Q: What does PBEsol ΔSCF on r2SCAN+rVV10 geometries give for an N atom (bonded to C and Ta) of intact adsorbed Ta(NtBu)(NEt2)3 on clean β-Si3N4(0001) surface (adsorbed at a surface density of 0.67 × 10¹⁴ per cm²) (remark: its lab check passed, but had no case like this; the surface is metastable, as it has a lower form)?
A: The core-level N 1s binding energy (from the vacuum level of the adsorbate-free surface, calibrated to one measured line) is 403.22 eV and the core-level N 1s binding-energy shift (relative to the substrate's own line) is 0.41 eV.